With LAK on r2SCAN geometries, we obtain for an In atom (bonded to 6 O; 3.53 Å from the defect) at interstitial H (charge +1; as a hydroxyl; nearest metals Ga at 2.5 Å, Zn at 2.6 Å, Zn at 2.8 Å, In at 2.9 Å and In at 2.9 Å) in non-crystalline In–Ga–Zn oxide with [In]:[Ga]:[Zn] = 2:3:1 (remark: such values missed their lab check, which had only other elements; a learned potential made the glass) an indium-115 quadrupolar coupling C_Q of -272 MHz.
With DFT-r2SCAN, we obtain for an In atom (bonded to 6 O at 2.12 to 2.31 Å) in amorphous InGaO_x (In/Ga = 1/2) (quenched, defect-free, sample ID 3) (remark: such values missed their lab check, which had only other elements; a learned potential made the glass) an indium-115 quadrupolar coupling C_Q of 237 MHz and an asymmetry parameter of the nuclear quadrupole interaction of 0.30.
Calculations on an In atom (bonded to 5 O; 2.63 Å from the defect) at an O vacancy holding two H (charge +2; as one H on metal and a hydroxyl; the missing O was bonded to 2 In and 1 Ga; nearest metals Ga at 1.9 Å, In at 2.2 Å, In at 2.2 Å, In at 3.4 Å and In at 3.7 Å) in amorphous InGaO_x (In/Ga = 2/1) with HSE06 on r2SCAN geometries (remark: such values missed their lab check, which had only other elements; a learned potential made the glass) yield an indium-115 quadrupolar coupling C_Q of 295 MHz.
With DFT-r2SCAN, we obtain for an In atom (bonded to 5 O; 2.64 Å from the defect) at interstitial H (charge +1; as a hydroxyl; nearest metals Zn at 2.4 Å, In at 2.6 Å, Zn at 2.7 Å, In at 2.7 Å and In at 2.8 Å) in amorphous InZnO_x (In/Zn = 5/1) (remark: such values missed their lab check, which had only other elements; a learned potential made the glass) an indium-115 quadrupolar coupling C_Q of -210 MHz and an asymmetry parameter of the nuclear quadrupole interaction of 0.60.
Calculations on an In atom (bonded to 5 O and 1 H; to 6 O without the defect; 1.97 Å from the defect) at an O vacancy holding one H (charge -1; as H on metal; the missing O was bonded to 4 In; nearest metals In at 2.0 Å, In at 2.1 Å, In at 2.3 Å, In at 2.4 Å and In at 3.8 Å) in amorphous In-Ga oxide (In:Ga = 1:1) with HSE06 on r2SCAN geometries (remark: such values missed their lab check, which had only other elements; a learned potential made the glass; it may ionize in a larger cell; metals trap two of the electrons, and in HSE06 such forms are almost never as stable as charge +1) yield an indium-115 quadrupolar coupling C_Q of -266 MHz.
Calculations on an In atom (with a share of the trapped electrons; neighbours O at 2.17, 2.19, 2.23, 2.38 and 2.50 Å; nearest metal In at 2.86 Å; 1.93 Å from the defect) at an O vacancy holding one H (charge -1; as H on metal; the missing O was bonded to 2 In and 1 Zn; nearest metals In at 1.8 Å, In at 1.9 Å, Zn at 2.2 Å, Ga at 3.3 Å and Zn at 3.5 Å) in a-InGaZnO4 (cooling rate 3 K/ps) with DFT-r2SCAN (remark: such values missed their lab check, which had only other elements; a learned potential made the glass; it may ionize in a larger cell; metals trap two of the electrons, and in HSE06 such forms are almost never as stable as charge +1) yield an indium-115 quadrupolar coupling C_Q of -210 MHz and an asymmetry parameter of the nuclear quadrupole interaction of 0.47.
With DFT-r2SCAN, we obtain for an In atom (with a share of the trapped electrons; neighbours O at 2.11, 2.23, 2.23, 2.28 and 2.42 Å; nearest metal In at 3.22 Å; 1.95 Å from the defect) at an O vacancy (charge 0; the missing O was bonded to 4 In; nearest metals In at 1.8 Å, In at 1.9 Å, In at 2.2 Å, In at 2.9 Å and In at 3.5 Å) in amorphous In2O3 (a-In2O3) (remark: such values missed their lab check, which had only other elements; a learned potential made the glass; it may ionize in a larger cell) an indium-115 quadrupolar coupling C_Q of 69 MHz and an asymmetry parameter of the nuclear quadrupole interaction of 0.23.
Calculations on an In atom (bonded to 6 O; 3.62 Å from the defect) at an O vacancy holding one H (charge -1; as H on metal; the missing O was bonded to 2 In, 1 Ga and 1 Zn; nearest metals Ga at 1.9 Å, Zn at 2.1 Å, In at 2.2 Å, In at 2.4 Å and In at 3.6 Å) in non-crystalline In–Ga–Zn oxide with [In]:[Ga]:[Zn] = 3:2:1 with LAK on r2SCAN geometries (remark: such values missed their lab check, which had only other elements; a learned potential made the glass; it may ionize in a larger cell; metals trap two of the electrons, and in HSE06 such forms are almost never as stable as charge +1) yield an indium-115 quadrupolar coupling C_Q of 262 MHz.
Calculations on an In atom (bonded to 4 O and 1 H; to 5 O without the defect; 1.88 Å from the defect) at an O vacancy holding one H (charge -1; as H on metal; the missing O was bonded to 3 In and 1 Zn; nearest metals Zn at 1.7 Å, In at 1.9 Å, In at 2.7 Å, Zn at 3.1 Å and In at 3.2 Å) in amorphous In-Ga-Zn oxide (In:Ga:Zn = 5:1:6) with DFT-r2SCAN (remark: such values missed their lab check, which had only other elements; a learned potential made the glass; metals trap two of the electrons, and in HSE06 such forms are almost never as stable as charge +1) yield an indium-115 quadrupolar coupling C_Q of 223 MHz and an asymmetry parameter of the nuclear quadrupole interaction of 0.24.
Calculations on an In atom (bonded to 4 O; 3.84 Å from the defect) at an O vacancy (charge +2; the missing O was bonded to 4 Zn; nearest metals Zn at 1.8 Å, Zn at 1.9 Å, Zn at 2.0 Å, Zn at 2.1 Å and Zn at 3.0 Å) in amorphous InZnO_x (In/Zn = 1/3) with LAK on r2SCAN geometries (remark: such values missed their lab check, which had only other elements; a learned potential made the glass) yield an indium-115 quadrupolar coupling C_Q of 198 MHz.
Calculations on an In atom (bonded to 5 O at 2.07 to 2.19 Å) in amorphous InZnO_x (In/Zn = 1/2) (quenched, defect-free, sample ID 3) with DFT-r2SCAN (remark: such values missed their lab check, which had only other elements; a learned potential made the glass) yield an indium-115 quadrupolar coupling C_Q of 285 MHz and an asymmetry parameter of the nuclear quadrupole interaction of 0.30.
With HSE06 on r2SCAN geometries, we obtain for an In atom (with a share of the trapped electrons; neighbours O at 2.15 and 2.55 Å; H at 2.34 Å; nearest metal Zn at 2.95 Å; 2.34 Å from the defect) at an O vacancy with one H 3.7 Å away (charge -1; as H on metal; the missing O was bonded to 1 In, 1 Ga and 1 Zn; the metals nearest to the vacant site are In at 2.2 Å, In at 2.6 Å, Ga at 3.3 Å, Zn at 3.6 Å and Ga at 3.8 Å) in amorphous In-Ga-Zn oxide (In:Ga:Zn = 2:1:1) (remark: such values missed their lab check, which had only other elements; a learned potential made the glass; it may ionize in a larger cell; metals trap two of the electrons, and in HSE06 such forms are almost never as stable as charge +1; includes a lasting rearrangement of the glass) an indium-115 quadrupolar coupling C_Q of -391 MHz and an asymmetry parameter of the nuclear quadrupole interaction of 0.08.
Calculations on an In atom (bonded to 5 O at 2.06 to 2.41 Å) in non-crystalline In–Ga–Zn oxide with [In]:[Ga]:[Zn] = 3:1:1 (quenched, defect-free, sample ID 7) with DFT-r2SCAN (remark: such values missed their lab check, which had only other elements; a learned potential made the glass; the sign means little, as η is near 1) yield an indium-115 quadrupolar coupling C_Q of 236 MHz and an asymmetry parameter of the nuclear quadrupole interaction of 0.99.
Calculations on an In atom (neighbours O at 2.13, 2.16, 2.16, 2.24, 2.27 and 2.28 Å; nearest metal Ga at 2.94 Å; 1.95 Å from the defect) at an O vacancy (charge +2; the missing O was bonded to 2 In, 1 Ga and 1 Zn; nearest metals In at 1.9 Å, Ga at 2.0 Å, In at 2.6 Å, In at 2.9 Å and Zn at 3.2 Å) in amorphous In-Ga-Zn oxide (In:Ga:Zn = 3:1:2) with LAK on r2SCAN geometries (remark: such values missed their lab check, which had only other elements; a learned potential made the glass; includes a lasting rearrangement of the glass) yield an indium-115 quadrupolar coupling C_Q of 235 MHz and an asymmetry parameter of the nuclear quadrupole interaction of 0.58.
Calculations on an In atom (with a share of the trapped electrons; neighbours O at 2.11, 2.14, 2.29 and 2.30 Å; nearest metal Ga at 2.67 Å; 1.62 Å from the defect) at an O vacancy (charge 0; the missing O was bonded to 1 In, 1 Ga and 2 Zn; nearest metals Ga at 1.6 Å, In at 1.6 Å, Zn at 2.7 Å, Zn at 2.9 Å and Ga at 3.1 Å) in non-crystalline In–Ga–Zn oxide with [In]:[Ga]:[Zn] = 1:1:2 with HSE06 on r2SCAN geometries (remark: such values missed their lab check, which had only other elements; a learned potential made the glass) yield an indium-115 quadrupolar coupling C_Q of 194 MHz and an asymmetry parameter of the nuclear quadrupole interaction of 0.53.
With DFT-r2SCAN, we obtain for an In atom (bonded to 5 O at 2.02 to 2.24 Å) in amorphous InZnO_x (In/Zn = 2/1) (quenched, defect-free, sample ID 8) (remark: such values missed their lab check, which had only other elements; a learned potential made the glass) an indium-115 quadrupolar coupling C_Q of 352 MHz and an asymmetry parameter of the nuclear quadrupole interaction of 0.63.